{"compound": "Al at the bcc Mo Σ3(110) twist grain boundary", "system": "replacing Mo at the most compressed boundary site, coverage of one solute atom per 0.84 nm²", "method": "r2SCAN meta-GGA", "remark": "this method missed its lab check", "segregation energy ΔE_seg from a bulk Mo substitutional site (negative if bound) [eV]": 0.12}
{"compound": "sulfur at the coincidence-lattice interface of molybdenum (110) with the oxygen-terminated (0001) face of α-quartz SiO₂", "system": "ground-state interstitial site, one solute per 1.19 nm² of interface, 17:6 surface-cell match, rotation angle 4.7°, SiO₂ under -0.9% and -4.3% in-plane strain", "method": "r2SCAN meta-GGA", "remark": "not checked against measurements; an idealized interface, with no sites tried inside the SiO2; the partner has distorted", "segregation energy ΔE_seg from a bulk Mo substitutional site (negative if bound) [eV]": -2.60}
{"compound": "interfacial S in the Mo(110)/Ti-TiN(111) coincidence interface (Ti-terminated TiN)", "system": "ground-state interstitial site, one solute per 0.98 nm² of interface, 14:13 surface-cell match, rotation angle 0.8°, TiN under 0.2% and -2.7% in-plane strain", "method": "r2SCAN meta-GGA", "remark": "not checked against measurements; an idealized interface, with no sites tried inside the TiN", "segregation energy ΔE_seg from a bulk Mo substitutional site (negative if bound) [eV]": -1.47}
{"compound": "Sn at the Mo(110)/α-Al₂O₃(0001) coincidence interface with Al-terminated α-Al₂O₃", "system": "substituting for Mo 1.5 Å from the interface plane, one solute atom per 0.77 nm², matched at 11:4 surface cells, rotated by 7.1°, Al₂O₃ strained by 2.4% and -3.9%", "method": "r2SCAN meta-GGA", "remark": "not checked against measurements; an idealized interface, with no sites tried inside the Al2O3; the cell's two interfaces act on each other across the thin layer", "segregation energy ΔE_seg from a bulk Mo substitutional site (negative if bound) [eV]": -0.81}
{"compound": "Ru segregant at the coincidence interface between Mo(110) and β-Si₃N₄(0001)", "system": "on the most strongly compressed Mo site, 1.05 nm²/solute, 15:2 matched surface cells, rotated 19.5°, Si₃N₄ strained by 3.6%/1.5%", "method": "r2SCAN meta-GGA", "remark": "not checked against measurements; an idealized interface, with no sites tried inside the Si3N4", "segregation energy ΔE_seg from a bulk Mo substitutional site (negative if bound) [eV]": 0.10}
{"compound": "P at the coincidence interface of Mo(110) with bcc Ta(110)", "system": "substituting on the most compressed Mo site, one solute atom per 0.63 nm², matched at 9:8 surface cells, rotated by 19.5°, Ta strained by 1.1% and 1.1%", "method": "r2SCAN meta-GGA", "remark": "not checked against measurements; an idealized interface, with no sites tried inside the Ta; an atom of the conductor has entered the other material", "segregation energy ΔE_seg from a bulk Mo substitutional site (negative if bound) [eV]": -0.04}
{"compound": "Ti at the Mo/TaN coincidence phase boundary, (110) plane of Mo against the N-terminated (0001) plane of WC-type TaN", "system": "one solute atom per 1.05 nm², with TaN strained 1.4% and -0.7% to fit a 15:14 surface-cell match at 0.4° rotation", "method": "r2SCAN meta-GGA", "remark": "not checked against measurements; an idealized interface, with no sites tried inside the TaN", "energy change on moving the solute from a substitutional site in bulk Mo to the most stable segregation site [eV]": -1.04}
{"compound": "Si at the coincidence interface of Mo(110) with Si-terminated 3C-SiC(111)", "system": "one solute atom per 0.84 nm², with SiC strained 2.3% and 0.2% to fit a 6:5 surface-cell match at 19.5° rotation", "method": "RPBE", "remark": "not checked against measurements; an idealized interface, with no sites tried inside the SiC", "energy change on moving the solute from a substitutional site in bulk Mo to the most stable segregation site [eV]": -0.45}
{"compound": "Si at the Mo(110)/Ru(0001) coincidence interface", "system": "one solute per 1.05 nm² of interface, lattice-matched at 15:16 surface cells with a 24.7° twist, mismatch strain of 3% and 0.9% taken up by Ru", "method": "RPBE", "remark": "not checked against measurements; an idealized interface, with no sites tried inside the Ru", "energy change on moving the solute from a substitutional site in bulk Mo to the most stable segregation site [eV]": -0.58}